* Hf3TaS2Te5Se (Pm), +1.5% biaxial strain in the (010) plane: r²SCAN+D3(BJ) largest Ta–ligand distance in the first coordination shell 2.852 angstrom, strain perpendicular to the (010) plane -0.473 %